When a vacuum-separated HfO2 (101) slab containing 6 cation planes and constructed from the tetragonal structure (space group P42/nmc) (indexed with a = 3.6 Å, b = 3.6 Å, c = 5.2 Å, coverage of 2 H2O per 45 Å² on each surface) is calculated with r2SCAN+rVV10 (remark: not checked against measurements; it may have no barrier to the lower form; only metastable), the energy with respect to the bulk monoclinic (P21/c) phase and isolated H2O at 0 K is 222.1 meV per cation and the E_rel with respect to the lowest minimum located for this film is 19 meV per cation.

When a slab model of the orthorhombic Pbcn Hf0.5Zr0.5O2 (110) surface (free-standing, 4 cation layers) (Miller indices referred to a 5.0 × 5.7 × 5.2 Å cell, alternating Hf and Zr planes, 2 H2O adsorbed per 39 Å² cell on each surface) is calculated with one-shot HSE06 on r2SCAN+rVV10 orbitals and geometries (remark: not checked against measurements), the energy with respect to the bulk monoclinic (P21/c) phase and isolated H2O at 0 K is 82.8 meV per cation and the E_rel of the parent crystal (reference: bulk monoclinic P21/c) is 82.6 meV per cation.

When a vacuum-separated ZrO2 (001) slab containing 4 cation planes and constructed from the tetragonal structure (space group P42/nmc) (indexed with a = 3.6 Å, b = 3.6 Å, c = 5.2 Å, coverage of 2 H2O per 26 Å² on each surface) is calculated with one-shot HSE06 on r2SCAN+rVV10 orbitals and geometries (remark: not checked against measurements; it may have no barrier to the lower form; only metastable), the energy with respect to the bulk monoclinic (P21/c) phase and isolated H2O at 0 K is 168.4 meV per cation.